First-principles data

BEEF-vdW on rescaled rev-vdW-DF2 geometries predicts that Zn in place of one Ir atom 2.2 Å below the Ir(111) surface (remark: the same calculation in rev-vdW-DF2 missed its lab check on pure metals) has an E_f(Zn_Ir) with respect to solid Zn and Ir of -0.26 eV and a solute segregation energy (zero at the corresponding site 4.4 Å deep, negative where this site is more stable) of -0.40 eV.

rev-vdW-DF2 predicts that a single As_Si defect 1.9 Å beneath the Si-terminated NbSi2(10-12) surface (remark: this method missed its lab check on pure metals) has a substitution energy of As for Si (As referenced to gas-phase AsH3 minus 3/2 H2, Si to solid Si) of -0.66 eV and a solute segregation energy (zero at the corresponding site 4.1 Å deep, negative where this site is more stable) of -0.10 eV.

r2SCAN+rVV10 on rescaled rev-vdW-DF2 geometries predicts that B in place of one Ru atom in the top plane of the Al/Ru-terminated RuAl(110) surface (B relaxes off the site) (remark: the same calculation in rev-vdW-DF2 missed its lab check on pure metals; the slab may have a lower magnetic state) has a substitution energy of B for Ru (B referenced to gas-phase BH3 minus 3/2 H2, Ru to solid Ru) of -0.17 eV and a solute segregation energy (zero at the corresponding site 4.2 Å deep, negative where this site is more stable) of -1.50 eV.

r²SCAN predicts that Nb_Ti in a-TiN (averaged over sites) (remark: not checked against measurements; a learned potential made the glass) has a formation energy of the substitutional atom, bulk Nb and Ti references of 1.10 eV.

rev-vdW-DF2 predicts that the Al-terminated θ-CuAl2(001) surface with one Al atom at 2.3 Å depth replaced by B (relaxed B position: off-site) (remark: this method missed its lab check on pure metals; metastable, as a structure with a displaced host atom lies lower) has a substitution energy of B for Al (B referenced to gas-phase BH3 minus 3/2 H2, Al to solid Al) of 0.97 eV.

BEEF-vdW on rescaled rev-vdW-DF2 geometries predicts that Br in place of one Si atom 3.3 Å below the Ni/Si-terminated NiSi(010) surface (axes b < a < c) (remark: the same calculation in rev-vdW-DF2 missed its lab check on pure metals) has a substitution energy of Br for Si (Br referenced to gas-phase HBr minus ½ H2, Si to solid Si) of 3.34 eV and a solute segregation energy (zero at the corresponding site 5.0 Å deep, negative where this site is more stable) of -0.05 eV.

r2SCAN+rVV10 on rescaled rev-vdW-DF2 geometries gives the ZrSi2(021) slab with one Sb atom substituted at the Zr site 4.3 Å below its Si-terminated surface (axes c < a < b) (remark: the same calculation in rev-vdW-DF2 missed its lab check on pure metals) a substitution energy of Sb for Zr (Sb referenced to gas-phase SbH3 minus 3/2 H2, Zr to solid Zr) of 4.16 eV.

rev-vdW-DF2 gives the δ-Ni2Si(100) slab in which one Si atom 0.6 Å below the Ni-terminated surface is replaced by S (axis convention b < a < c, S relaxes away from the substitutional site) (remark: this method missed its lab check on pure metals; the clean slab may be magnetic) a substitution energy of S for Si (S referenced to gas-phase H2S minus H2, Si to solid Si) of -0.64 eV.

RPBE on rescaled rev-vdW-DF2 geometries gives O_Si defect 0.5 Å beneath the Si/Ti-terminated (131) surface of C54 TiSi2 (a < b < c setting, O relaxes off-site) (remark: the same calculation in rev-vdW-DF2 missed its lab check on pure metals) a substitution energy of O for Si (O referenced to gas-phase H2O minus H2, Si to solid Si) of 0.06 eV and a solute segregation energy (zero at the corresponding site 4.6 Å deep, negative where this site is more stable) of -2.07 eV.

BEEF-vdW on rescaled rev-vdW-DF2 geometries predicts that Al-substituted Rh(111) (one host atom replaced in the top layer) (remark: the same calculation in rev-vdW-DF2 missed its lab check on pure metals) has an E_f(Al_Rh) with respect to solid Al and Rh of -1.98 eV and a solute segregation energy (zero at the corresponding site 4.3 Å deep, negative where this site is more stable) of -0.26 eV.

rev-vdW-DF2 gives N_Mo in Mo(110) (site depth 4.4 Å) (relaxed N position: off-site) (remark: this method missed its lab check on pure metals) a substitution energy of N for Mo (N referenced to gas-phase NH3 minus 3/2 H2, Mo to solid Mo) of 2.19 eV.

r2SCAN+rVV10 on rescaled rev-vdW-DF2 geometries predicts that the PtSi(011) slab with one P atom substituted at the Pt site 1.0 Å below its Si-terminated surface (axis convention b < a < c, P relaxes away from the substitutional site) (remark: the same calculation in rev-vdW-DF2 missed its lab check on pure metals) has a substitution energy of P for Pt (P referenced to gas-phase PH3 minus 3/2 H2, Pt to solid Pt) of 1.37 eV and a solute segregation energy (zero at the corresponding site 4.0 Å deep, negative where this site is more stable) of -1.35 eV.

r2SCAN+rVV10 on rescaled rev-vdW-DF2 geometries predicts that a single Zn-for-Al substitution in the surface plane of CoAl(110) with mixed Al/Co termination (remark: the same calculation in rev-vdW-DF2 missed its lab check on pure metals; the slab may have a lower magnetic state) has an E_f(Zn_Al) with respect to solid Zn and Al of 1.07 eV and a solute segregation energy (zero at the corresponding site 4.1 Å deep, negative where this site is more stable) of -0.21 eV.

r2SCAN+rVV10 on rescaled rev-vdW-DF2 geometries gives a substitutional silicon impurity on a host site 3.9 Å below the stepped (10-15) face of ruthenium (remark: the same calculation in rev-vdW-DF2 missed its lab check on pure metals) an E_f(Si_Ru) with respect to solid Si and Ru of -0.48 eV.

rev-vdW-DF2 predicts that Ga in place of one Si atom 2.7 Å below the Si-terminated hexagonal MoSi2(10-11) surface (remark: this method missed its lab check on pure metals) has a substitution energy of Ga for Si (Ga referenced to gas-phase GaH3 minus 3/2 H2, Si to solid Si) of -1.00 eV and a solute segregation energy (zero at the corresponding site 4.5 Å deep, negative where this site is more stable) of 0.00 eV.

r2SCAN+rVV10 on rescaled rev-vdW-DF2 geometries gives a single S-for-Al substitution in the surface plane of NiAl(110) with mixed Al/Ni termination (relaxed S position: off-site) (remark: the same calculation in rev-vdW-DF2 missed its lab check on pure metals) a substitution energy of S for Al (S referenced to gas-phase H2S minus H2, Al to solid Al) of 0.72 eV and a solute segregation energy (zero at the corresponding site 4.2 Å deep, negative where this site is more stable) of -2.09 eV.

BEEF-vdW on rescaled rev-vdW-DF2 geometries gives one titanium atom incorporated in MnP-type RhSi at the rhodium lattice site 3.3 Å below the (011) surface terminated by silicon (lattice constants ordered b < a < c) (remark: the same calculation in rev-vdW-DF2 missed its lab check on pure metals) an E_f(Ti_Rh) with respect to solid Ti and Rh of 0.84 eV.

r²SCAN predicts that Ir_Ru in a-Ru50Zr50 (averaged over sites) (remark: not checked against measurements; a learned potential made the glass) has a formation energy of the substitutional atom, bulk Ir and Ru references of -0.98 eV.

BEEF-vdW on rescaled rev-vdW-DF2 geometries predicts that substitutional Si at the Sc site 4.9 Å below the Al/Sc-terminated Al3Sc(111) surface (remark: the same calculation in rev-vdW-DF2 missed its lab check on pure metals) has an E_f(Si_Sc) with respect to solid Si and Sc of 3.14 eV.

RPBE on rescaled rev-vdW-DF2 geometries gives B-substituted W(100) (one host atom replaced in the top layer) (relaxed B position: off-site) (remark: the same calculation in rev-vdW-DF2 missed its lab check on pure metals) a substitution energy of B for W (B referenced to gas-phase BH3 minus 3/2 H2, W to solid W) of -1.47 eV and a solute segregation energy (zero at the corresponding site 4.6 Å deep, negative where this site is more stable) of -3.57 eV.

BEEF-vdW on rescaled rev-vdW-DF2 geometries gives the IrSi(011) slab with one Pt atom substituted at the Ir site 3.5 Å below its Si-terminated surface (lattice constants ordered b < a < c) (remark: the same calculation in rev-vdW-DF2 missed its lab check on pure metals) an E_f(Pt_Ir) with respect to solid Pt and Ir of -0.16 eV.

RPBE on rescaled rev-vdW-DF2 geometries predicts that Sb in place of one Ti atom 2.2 Å below the Ti(0001) surface (remark: the same calculation in rev-vdW-DF2 missed its lab check on pure metals; magnetic, but relaxed without spin) has a substitution energy of Sb for Ti (Sb referenced to gas-phase SbH3 minus 3/2 H2, Ti to solid Ti) of -1.81 eV.

rev-vdW-DF2 predicts that Ta in place of one Cu atom in the top plane of the Cu(110) surface (remark: this method missed its lab check on pure metals) has an E_f(Ta_Cu) with respect to solid Ta and Cu of 2.17 eV and a solute segregation energy (zero at the corresponding site 3.7 Å deep, negative where this site is more stable) of 0.98 eV.

RPBE on rescaled rev-vdW-DF2 geometries gives Hf in place of one Si atom in the top plane of the Si-terminated Mo3Si(110) surface (remark: the same calculation in rev-vdW-DF2 missed its lab check on pure metals) an E_f(Hf_Si) with respect to solid Hf and Si of 1.53 eV and a solute segregation energy (zero at the corresponding site 3.2 Å deep, negative where this site is more stable) of -0.32 eV.

rev-vdW-DF2 predicts that Cu in place of one Al atom in the top plane of the Al-terminated Al3Ta(110) surface (remark: this method missed its lab check on pure metals) has an E_f(Cu_Al) with respect to solid Cu and Al of 0.49 eV and a solute segregation energy (zero at the corresponding site 5.3 Å deep, negative where this site is more stable) of 0.00 eV.

rev-vdW-DF2 gives a single Ru_Si defect 6.1 Å beneath the Si-terminated CoSi2(111) surface (remark: this method missed its lab check on pure metals; the thin clean slab is slightly more stable with its upper planes slid) an E_f(Ru_Si) with respect to solid Ru and Si of 0.38 eV.

RPBE on rescaled rev-vdW-DF2 geometries predicts that the P_Al defect 4.4 Å beneath the Al/Ir-terminated (110) surface of IrAl (remark: the same calculation in rev-vdW-DF2 missed its lab check on pure metals) has a substitution energy of P for Al (P referenced to gas-phase PH3 minus 3/2 H2, Al to solid Al) of 2.87 eV.

BEEF-vdW on rescaled rev-vdW-DF2 geometries predicts that a single B-for-Al substitution in the surface plane of RhAl(110) with mixed Al/Rh termination (remark: the same calculation in rev-vdW-DF2 missed its lab check on pure metals) has a substitution energy of B for Al (B referenced to gas-phase BH3 minus 3/2 H2, Al to solid Al) of 1.69 eV and a solute segregation energy (zero at the corresponding site 4.3 Å deep, negative where this site is more stable) of -0.31 eV.

rev-vdW-DF2 gives the Pt_Co defect 0.9 Å beneath the Co/Si-terminated (100) surface of CoSi (remark: this method missed its lab check on pure metals; the clean slab may be magnetic) a ΔE for host + Pt(s) → host with Pt replacing one Co + Co(s, ferromagnetic) of -0.12 eV.

rev-vdW-DF2 predicts that the TaSi2(10-12) slab with one Ti atom substituted at the Ta site 1.2 Å below its Si-terminated surface (remark: this method missed its lab check on pure metals) has an E_f(Ti_Ta) with respect to solid Ti and Ta of -0.43 eV and a solute segregation energy (zero at the corresponding site 4.2 Å deep, negative where this site is more stable) of -0.18 eV.

BEEF-vdW on rescaled rev-vdW-DF2 geometries gives zinc incorporated substitutionally at one lattice site 4.0 Å into ferromagnetic nickel from its (111) surface (remark: the same calculation in rev-vdW-DF2 missed its lab check on pure metals) a ΔE for host + Zn(s) → host with Zn replacing one Ni + Ni(s, ferromagnetic) of -0.38 eV.

rev-vdW-DF2 predicts that Si in place of one Co atom in the top plane of the ferromagnetic Co(0001) surface (remark: this method missed its lab check on pure metals) has a ΔE for host + Si(s) → host with Si replacing one Co + Co(s, ferromagnetic) of -1.46 eV and a solute segregation energy (zero at the corresponding site 4.0 Å deep, negative where this site is more stable) of -0.52 eV.